r2SCAN predicts that PtAl5 (Cmmm) has a ΔH_f of -0.33 eV per atom.